VPtNi in Imm2, orthorhombic, (010) surface plane, 5.5 Å film; r2SCAN+SOC; electron work function 4.53 eV
WMo2 in Fmmm, orthorhombic, (010) surface plane, 11.2 Å film; DFT (PBE); electron work function 4.56 eV
NbWS4 in Cm, monoclinic, sheet, 2 layers; PBE+D3(BJ); electron work function 5.92 eV
Rh2Sn in Pnma, (010) surface, 6.3 Å film; revPBE; electron work function 4.26 eV
ScTaC2 in R-3m, (11-20) surface, 9.5 Å film; DFT (PBE); electron work function 3.68 eV
brezinaite (Cr3S4), (001) surface plane, 16.2 Å film; DFT (PBEsol); electron work function 5.20 eV
merenskyite (palladium ditelluride), (10-10) surface plane, 7.0 Å film; optB88-vdW; electron work function 4.83 eV
PbBi in P4/mmm, tetragonal, (110) surface plane, 12.5 Å film; WC; electron work function 3.92 eV
Ni3Sn in Pmmn, orthorhombic, (100) surface plane, 6.3 Å film; r2SCAN meta-GGA; electron work function 4.80 eV
ZrSi2-type hafnium disilicide, (001) surface plane, 9.1 Å film; DFT (PBEsol); electron work function 4.40 eV [measured: HfSi2 (Cmcm): work function 4.51 eV (298 K)]
Co3Pd in Imm2, orthorhombic, (100) surface plane, 3.9 Å film; DFT (PBE); electron work function 4.19 eV
AgCuO2 in C2/m, monoclinic, (010) surface plane, 8.5 Å film; DFT (PBE); electron work function 4.50 eV
rock-salt hafnium(III) nitride in Fm-3m, cubic, (001) surface plane, 18.2 Å film; r2SCAN+SOC; electron work function 2.17 eV [measured: HfN (Fm-3m): work function 3.7 eV]
HfSnS2Se2 in Pm, monoclinic, sheet, 1 layer; DFT-LDA (remark: doubtful); electron work function 6.15 eV
Sn3S2Se3Te, arsenic substituting for selenium (As_Se) (site 2 of 3) in a sheet, 1 in 9; DFT (PBE); electron work function 5.74 eV
trigonal tellurium in P3121, trigonal, (0001) surface plane, 9.9 Å film; HSEsol; electron work function 4.72 eV [measured: Te (P3121): work function 4.7 eV (contact potential)]